{"formula": "trigonal AlInSrF₆", "sg": "P312", "xc": "DFT (PBEsol)", "elastic-constant Debye temperature TD [K]": 165.4}